Calculated properties

| compound | symmetry | case | theory | remark | result |
|---|---|---|---|---|---|
| HgCrF6 | R-3 | Zn substituting for Hg, 1 in 4 | DFT-r2SCAN | - | total magnetization of the cell 8 Bohr magnetons; largest single-site spin moment (m_max) 1.724 Bohr magnetons |
| palmierite-type Ba3Nb2O8 | - | substitutional lutetium on the barium site (6-fold site), 1 in 12 | r2SCAN+D3(BJ) | doubtful | total magnetization of the cell 0.001 Bohr magnetons; largest single-site spin moment (m_max) 0.000 Bohr magnetons |
| Cl3Fe | P1 | substitutional tin on the iron site (site 1 of 2), 1 in 8 | rVV10 | - | total magnetization of the cell 4 Bohr magnetons; largest single-site spin moment (m_max) 3.573 Bohr magnetons |
| La2FeSnO6 | R-3 | neutral Sn vacancy, 40-atom cell | DFT-r2SCAN | not the ground state | total magnetization of the cell 20 Bohr magnetons; largest single-site spin moment (m_max) 4.095 Bohr magnetons |
| NSbSr2Zn | P2_1/m | substitutional aluminum on the zinc site, 1 in 8 | DFT-r2SCAN | - | total magnetization of the cell 1 Bohr magnetons; largest single-site spin moment (m_max) 0.038 Bohr magnetons |
| Fe3NPt | R-3m | substitutional carbon on the nitrogen site, 1 in 7 | DFT-HSE06 | - | total magnetization of the cell 65.36 Bohr magnetons; largest single-site spin moment (m_max) 3.171 Bohr magnetons |
| CsGeIO6 | P312 | neutral hydrogen interstitial, 27-atom cell | DFT-r2SCAN | - | total magnetization of the cell 1 Bohr magnetons; largest single-site spin moment (m_max) 0.174 Bohr magnetons |
| TaCo2 | Fd-3m | Re substituting for Ta, 1 in 8 | DFT-HSE06 | doubtful | total magnetization of the cell 34.98 Bohr magnetons |
| Ba2CrNbO6 | Fm-3m | substitutional cobalt on the chromium site, 1 in 4 | DFT-PBEsol | not the ground state; doubtful: the moment doesn't fit the electron count, so bands are partly filled on this k-mesh | total magnetization of the cell 11.8 Bohr magnetons; largest single-site spin moment (m_max) 2.755 Bohr magnetons |
| CsNaSe | P4/nmm | neutral H interstitial, 24-atom cell | PBEsol+SOC | - | total magnetization of the cell 0.999 Bohr magnetons; largest single-site spin moment (m_max) 0.181 Bohr magnetons; max. abs. orbital moment on a single atom 0.007 Bohr magnetons |
| Cd3S4Se2Zn3 | P1 | neutral cadmium vacancy (next to 2 S and 2 Se), 36-atom cell | PBEsol+D3 | doubtful: the moment doesn't fit the electron count, so bands are partly filled on this k-mesh | total magnetization of the cell 1.765 Bohr magnetons; largest single-site spin moment (m_max) 0.432 Bohr magnetons |
| Cd2CsRb3Sn2 | Pm | neutral rubidium vacancy (site 1 of 3), 32-atom cell | TM | doubtful: the moment doesn't fit the electron count, so bands are partly filled on this k-mesh | total magnetization of the cell 0.750 Bohr magnetons; largest single-site spin moment (m_max) 0.121 Bohr magnetons |
| In2Rb4S5 | P-1 | substitutional nitrogen on the sulfur site (site 3 of 5), 10% N | PBEsol+D3(BJ) | - | total magnetization of the cell 1 Bohr magnetons; largest single-site spin moment (m_max) 0.904 Bohr magnetons |
| stishovite (O2Si) | - | substitutional vanadium on the silicon site, 1 in 16 | r2SCAN+D3(BJ) | - | total magnetization of the cell 1 Bohr magnetons; largest single-site spin moment (m_max) 0.863 Bohr magnetons |
| AlGa6N7 | R3m | substitutional silicon on the nitrogen site (site 1 of 7), 4.76% Si | optB86b-vdW | doubtful: the moment doesn't fit the electron count, so bands are partly filled on this k-mesh | total magnetization of the cell 0.750 Bohr magnetons; largest single-site spin moment (m_max) 0.137 Bohr magnetons |
| Ge2PdPtTi2 | Pm | neutral germanium vacancy (site 7 of 8), 48-atom cell | HSEsol | doubtful | total magnetization of the cell 0.500 Bohr magnetons; largest single-site spin moment (m_max) 0.263 Bohr magnetons |
| Cd3Mg3S8Zn2 | P-4 | neutral zinc vacancy (site 2 of 2), 32-atom cell | DFT-PBEsol | doubtful: the moment doesn't fit the electron count, so bands are partly filled on this k-mesh | total magnetization of the cell 1.223 Bohr magnetons; largest single-site spin moment (m_max) 0.230 Bohr magnetons |
| Cr2MnPd9 | P4/mmm | substitutional zinc on the palladium site (site 3 of 4), 1 in 36 | EV93 | doubtful | total magnetization of the cell 41.71 Bohr magnetons |
| O3SiZn | Ibam | substitutional molybdenum on the silicon site, 1 in 8 | DFT-PBEsol | - | total magnetization of the cell 2 Bohr magnetons; largest single-site spin moment (m_max) 0.961 Bohr magnetons |
| MoSTe3W | P3m1 | substitutional bromine on the sulfur site (next to 3 Mo), 1 in 6 | r2SCAN+rVV10 | doubtful: the moment doesn't fit the electron count, so bands are partly filled on this k-mesh | total magnetization of the cell 0.656 Bohr magnetons; largest single-site spin moment (m_max) 0.167 Bohr magnetons |
| cotunnite HfO2 | - | substitutional sodium on the hafnium site, 1 in 8 | r2SCAN+D3(BJ) | - | total magnetization of the cell 3 Bohr magnetons; largest single-site spin moment (m_max) 0.687 Bohr magnetons |
| BaHLiO | P4/nmm | neutral barium vacancy, 32-atom cell | DFT (LDA) | doubtful: the moment doesn't fit the electron count, so bands are partly filled on this k-mesh | total magnetization of the cell 1.276 Bohr magnetons; largest single-site spin moment (m_max) 0.103 Bohr magnetons |
| famatinite-type AsCu3Se4 | - | substitutional iron on the arsenic site, 1 in 4 | DFT-HSE06 | - | total magnetization of the cell 3.195 Bohr magnetons; largest single-site spin moment (m_max) 3.717 Bohr magnetons |
| GeNbO6Sc | P4_2nm | substitutional iron on the germanium site, 25% Fe | mTASK | - | total magnetization of the cell 4 Bohr magnetons; largest single-site spin moment (m_max) 3.648 Bohr magnetons |
| AgCNO | P2_1/m | neutral carbon vacancy, 32-atom cell | r2SCAN+D3(BJ) | - | total magnetization of the cell 2 Bohr magnetons; largest single-site spin moment (m_max) 0.488 Bohr magnetons |
| Br2I2Pt | C2/m | substitutional chromium on the platinum site, 1 in 5 | rVV10 | doubtful: the moment doesn't fit the electron count, so bands are partly filled on this k-mesh | total magnetization of the cell 2.15 Bohr magnetons; largest single-site spin moment (m_max) 2.707 Bohr magnetons |
| rhombohedral BiFeO3 | R3c | substitutional beryllium on the bismuth site, 1 in 8 | DFT-r2SCAN | - | total magnetization of the cell 1 Bohr magnetons; largest single-site spin moment (m_max) 3.732 Bohr magnetons |
| antiferrodistortive O3SrTi | - | substitutional bromine on the oxygen site (6-fold site), 1 in 24 | BLYP+U | doubtful | total magnetization of the cell 0.265 Bohr magnetons; largest single-site spin moment (m_max) 0.045 Bohr magnetons |
| AsIn6N4P | P3m1 | neutral indium vacancy (site 3 of 6), 36-atom cell | DFT-PBEsol | doubtful | total magnetization of the cell 0.253 Bohr magnetons; largest single-site spin moment (m_max) 0.047 Bohr magnetons |
| B2C8N8Zn | - | neutral carbon on the nitrogen site (site 2 of 2) in a sheet, 19-atom cell | GAM | - | total magnetization of the cell 1 Bohr magnetons; largest single-site spin moment (m_max) 0.272 Bohr magnetons |
| Ba3Sn2O7 | I4/mmm | Bi substituting for Sn, 1 in 4 | r2SCAN+rVV10 | doubtful | total magnetization of the cell 0.375 Bohr magnetons; largest single-site spin moment (m_max) 0.075 Bohr magnetons |
| orthorhombic MgN2Si | - | substitutional antimony on the magnesium site, 1 in 8 | LDA+U | - | total magnetization of the cell 0.965 Bohr magnetons; largest single-site spin moment (m_max) 0.257 Bohr magnetons |